Simulation summary

Calculations on electrons in wurtzite gallium monophosphide with HSE06 + spin-orbit coupling yield a highest power factor over relaxation time (300 K) of 56 ×10¹⁰ W/(m K² s), a highest power factor over relaxation time (600 K) of 130 ×10¹⁰ W/(m K² s) and a highest power factor over relaxation time (900 K) of 200 ×10¹⁰ W/(m K² s).
With DFT (r2SCAN), we obtain for Mg2InPN4 in Pmn21 a highest polar longitudinal frequency of 980 cm-1.
With r2SCAN + spin-orbit coupling, we obtain for electrons in CaTi(PO$_4$)$_2$ in C2/m, #12 a Seebeck coefficient at 300 K (doping 1e+18 per cm³) of -735 μV/K, a Seebeck coefficient at 300 K (doping 1e+19 per cm³) of -537 μV/K, a Seebeck coefficient at 300 K (doping 1e+20 per cm³) of -340 μV/K and a Seebeck coefficient at 300 K (doping 1e+21 per cm³) of -146 μV/K.
With r2SCAN+U, we obtain for GaMoO$_3$ in C2/c, #15 (300 K) a lattice thermal conductivity of 14 W/(m K), an isotopically pure lattice thermal conductivity of 15 W/(m K), a lattice thermal conductivity in 100 nm grains of 7.5 W/(m K), a lattice thermal diffusivity of 6.0 mm²/s, an isochoric heat capacity of 2.39 MJ/(m³ K) and a heat capacity weighted anharmonic linewidth percent of frequency of 1.1.
Calculations on lithium calcium aluminium fluoride in P$\bar{3}$1c, #163 with DFT (r2SCAN) yield a highest polar longitudinal frequency of 716 cm-1.
Experimentally, NaTaO3 (Pnma) has a band gap of 4.0 eV (perovskite, powder, solid-state synthesis at 850 °C). With DFT (r2SCAN), we obtain for orthorhombic sodium metatantalate in Pnma, #62 a computed least direct gap of 3.23 eV and a computed band gap with spin-orbit coupling of 3.12 eV.
Calculations on BaPtSb in P-6m2 with DFT (r2SCAN) yield a phonon energy below which half of the resistivity at 77 K lies of 6.3 meV.
Calculations on Ca$_2$(C$_2$O$_4$)Cl$_2$·2H$_2$O in C2/m, #12 with DFT (r2SCAN) yield a static dielectric constant of 6.3.
Calculations on Zr$_2$Ni$_7$ in C2/m, #12 with DFT (r2SCAN) yield a plasma energy of 3.3 eV, a root mean square Fermi speed of 0.27 ×10⁶ m/s, a coupling weighted logarithmic mean phonon energy of 19 meV, a coupling weighted root mean square phonon energy of 22 meV, a lambda times mean square phonon energy of 100 meV² and a phonon energy below which half of lambda lies of 19 meV.
Calculations on VP$_2$S$_6$ in P1, #1 (300 K) with r2SCAN+rVV10 yield a lattice thermal conductivity (a) of 10 W/(m K), a lattice thermal conductivity (b) of 9.7 W/(m K) and a lattice thermal conductivity (c) of 3.6 W/(m K).
Calculations on sodium trithiophosphate in Cmc2$_1$, #36 with DFT (r2SCAN) (remark: signs depend on the cell's orientation) yield a Pockels coefficient (r51) of -1.55 pm/V, a Pockels coefficient (r42) of -1.48 pm/V, a Pockels coefficient (r13) of -0.79 pm/V, a Pockels coefficient (r23) of -0.32 pm/V and a Pockels coefficient (r33) of 0.27 pm/V.
Calculations on electrons in Al4CO4 in Cmc21 with PBEsol on HSE06 bands yield a density of states mass of all valleys at 300 K of 0.40 m_e, an effective density of states at 300 K of 0.63 ×10¹⁹ per cm³, a modelled Seebeck coefficient at 1e18 per cm3 at 300 K of -330 μV/K, a modelled highest power factor at 300 K of 6.4 μW/(cm K²), an electronic permittivity of 3.00 and a static permittivity of 5.9.